First-principles data

## gas-phase protonolysis TS for SnCl4 + CH3CH(CH3)OH → Sn(CH3CH(CH3)O)Cl3 + HCl, singlet path
ωB97X-D3(BJ) results
magnitude of the imaginary vibrational frequency: 398 cm-1
sum of Hirshfeld charges on the atoms of the first reactant: -0.08 e

## the transition state of the gas-phase ligand exchange Ir(hfac)(CO)2 + SiH2Cl2 → IrCl(CO)2 + SiH2ClOC(CF3)(CHC(CF3)(O)), singlet path; hfac: hexafluoroacetylacetonate
ωB97X-D3(BJ) results
magnitude of the imaginary vibrational frequency: 60 cm-1
sum of Hirshfeld charges on the atoms of the first reactant: 0.09 e

## activated complex of the insertion SiH(CH3)3(g) + SiCl2(g) → CH3Si(CH3)2SiHCl2(g), singlet path
ωB97X-D3(BJ) results
magnitude of the imaginary vibrational frequency: 353 cm-1
sum of Hirshfeld charges on the atoms of the first reactant: 0.16 e

## the transition state of the gas-phase ligand exchange MoO2Cl2 + GeH4 → MoH(O)2Cl + GeH3Cl, singlet path
ωB97X-D3(BJ) results
magnitude of the imaginary vibrational frequency: 281 cm-1
length of the extra molybdenum-germanium bond connecting the two reaction partners: 3.24 Å
Mayer bond index of the additional Mo–Ge bond joining the two reactants: 0.19
sum of Hirshfeld charges on the atoms of the first reactant: -0.15 e

## transition state of the gas-phase protolysis MoH2(EtCp)2 + HI → MoH2(EtCp)I + EtCpH, singlet path; EtCpH: 1-ethylcyclopentadiene
ωB97X-D3(BJ) results
magnitude of the imaginary vibrational frequency: 259 cm-1
sum of Hirshfeld charges on the atoms of the first reactant: -0.12 e

## transition state of the gas-phase protolysis Rh(MeCp)(chd) + PH3 → Rh(PH2)(chd) + MeCpH, singlet path; MeCpH: 1-methylcyclopentadiene, chd: 1,3-cyclohexadiene
ωB97X-D3(BJ) results
magnitude of the imaginary vibrational frequency: 1231 cm-1
sum of Hirshfeld charges on the atoms of the first reactant: 0.03 e

## gas-phase protonolysis TS for SnCl4 + HN(CH3)2 → Sn(N(CH3)2)Cl3 + HCl, singlet path
ωB97X-D3(BJ) results
magnitude of the imaginary vibrational frequency: 134 cm-1
sum of Hirshfeld charges on the atoms of the first reactant: -0.15 e

## transition state of the gas-phase reaction MoH2Cp2 + Si(CH3)(OSiH3)3 → MoH2(CH3)Cp + Si(OSiH3)3(cyclo[CHCHCHCHCH]), singlet path, step 1 of 2; second reactant: a molecular model of a methyl; surface modeled: a low-k organosilicate
ωB97X-D3(BJ) results
magnitude of the imaginary vibrational frequency: 173 cm-1
length of the extra molybdenum-silicon bond connecting the two reaction partners: 2.74 Å
Mayer bond index of the additional Mo–Si bond joining the two reactants: 0.44
length of the extra hydrogen-silicon bond connecting the two reaction partners: 1.69 Å
Mayer bond index of the additional H–Si bond joining the two reactants: 0.38
sum of Hirshfeld charges on the atoms of the first reactant: 0.22 e

## the transition state in the aqueous cleavage of the Sc-O bond of Sc(OH)F(H2O)-OSc(OH)2(H2O) (a cluster model of Sc2O3) by acid hydrolysis with H3O⁺, 3 further explicit waters, etchant at 1 mol/L, hydrolysis; at this point: Sc-O breaks
B3LYP-D4/C-PCM results
magnitude of the imaginary vibrational frequency: 84 cm-1

## transition state of the gas-phase ligand exchange Pt(MeCp)(CH3)3 + SiCl4 → Pt(MeCp)(CH3)2Cl + SiCl3CH3, singlet path
ωB97X-D3(BJ) results
magnitude of the imaginary vibrational frequency: 121 cm-1
sum of Hirshfeld charges on the atoms of the first reactant: 0.57 e

## saddle point for the gas-phase Pt(NH2)2F4 + NH3 → Pt(NH2)3F3 + HF protonolysis reaction, singlet path
ωB97X-D3(BJ) results
magnitude of the imaginary vibrational frequency: 574 cm-1
sum of Hirshfeld charges on the atoms of the first reactant: -0.23 e

## the first transition state in the aqueous cleavage of the Sc-O bond of Sc(OH)F(H2O)-OSc(OH)2(H2O) (a cluster model of Sc2O3) by HF, 3 further explicit waters, etchant at 1 mol/L, a path on which the metal first binds the new group; at this point: Sc-F forms
B3LYP-D4/C-PCM results
magnitude of the imaginary vibrational frequency: 113 cm-1
angle θ between the incipient bond and the bond to the leaving group (LG): 77 °

## transition state of the gas-phase silylation Sc(Me-amd)Cp2 + SiH4 → Sc(Me-amd)(SiH3)Cp + CpH, singlet path; Me-amd: N,N'-dimethylacetamidinate
ωB97X-D3(BJ) results
magnitude of the imaginary vibrational frequency: 283 cm-1
length of the extra scandium-hydrogen bond connecting the two reaction partners: 2.08 Å
Mayer bond index of the additional Sc–H bond joining the two reactants: 0.13
sum of Hirshfeld charges on the atoms of the first reactant: 0.21 e